Q: What does PBEsol on r2SCAN geometries give for Sb migration by the vacancy mechanism in Re [P63/mmc] (on Re's site, paired with a vacancy of Re) (remark: not checked against measurements)?
A: The activation energy for migration in the [001] direction is 2.13 eV, the upper bound on the 3D migration barrier is 2.16 eV, the maximum saddle-point energy of the dopant-moving jumps, with the lowest dopant–vacancy pair as zero is 1.00 eV and the binding energy of the solute–vacancy pair (positive values mean binding) is 0.67 eV.

Q: What does DFT-PBEsol give for diffusion of interstitial vanadium in rutile O₂Sn [P4₂/mnm] (path: the lowest for long-range travel along one line, charge +3) (remark: not checked against measurements)?
A: The migration barrier is 0.71 eV and the activation volume for migration (positive when the barrier increases with pressure) is 4.1 Å3.

Task: estimate the DFT-r2SCAN result for Fe migration by the interstitial mechanism in TiAlN2 [I41/amd] (an ordered alloy) (remark: not checked against measurements).
Answer: activation energy for migration in the [100] direction 0.92 eV, migration barrier in all three dimensions 1.11 eV and solution energy at the highest saddle point, relative to bulk Fe 8.32 eV

Q: What does PBEsol on r2SCAN geometries give for Zn diffusion by exchange with a vacancy in hexagonal NV [P6̄m2] (occupying the V lattice site, associated with a missing V atom) (remark: not checked against measurements; a structure wasn't relaxed in its final electronic state; activation energies built on it missed their lab check)?
A: The barrier to migration parallel to the (001) plane is 2.79 eV, the upper bound on the 3D migration barrier is 3.20 eV and the maximum saddle-point energy of the dopant-moving jumps, with the lowest dopant–vacancy pair as zero is 1.12 eV.

Q: What does DFT-PBEsol give for diffusion of the pair of substitutional Cl and a vacancy on N sites in bulk rock-salt TiN (remark: not checked against measurements)?
A: The migration energy is 3.47 eV.

Task: estimate the PBEsol on r2SCAN geometries result for K diffusion by exchange with a vacancy in cubic AlRh [Pm3̄m] (occupying the Al lattice site, associated with a missing Al atom) (remark: not checked against measurements; an upper bound; activation energies built on it missed their lab check).
Answer: migration barrier in all three dimensions 1.94 eV and maximum saddle-point energy of the dopant-moving jumps, with the lowest dopant–vacancy pair as zero 0.60 eV

Q: What does DFT-r2SCAN give for diffusion of the pair of substitutional Zn and a vacancy on Ni sites along the Σ5 (310)[001] symmetric tilt grain boundary in CsCl-type NiAl (remark: not checked against measurements; a lower path may exist)?
A: The migration barrier Em, [001] direction is 1.47 eV, the migration barrier Em, [13̄0] direction is 3.65 eV, the lowest-direction migration energy relative to bulk is -1.36 eV and the migration barrier in the easiest direction minus the bulk's, plus the segregation energy is -2.48 eV.

Task: estimate the DFT-PBEsol result for diffusion of the interstitial O along the coherent interface of C54 TiSi2(001) with O-terminated α-quartz SiO2(0001) (1:1 commensurate surface cells, twist angle 0.1°, in-plane strains of -2.9% and -3.4% in SiO₂, axes chosen so that a < b < c) (remark: the same calculation in r2SCAN missed its lab check; an idealized interface).
Answer: migration barrier Em, [110] direction 1.39 eV, migration energy barrier for the in-plane direction perpendicular to [110] 1.39 eV, lowest-direction migration energy relative to bulk 1.04 eV and migration barrier in the easiest direction minus the bulk's, plus the segregation energy -1.63 eV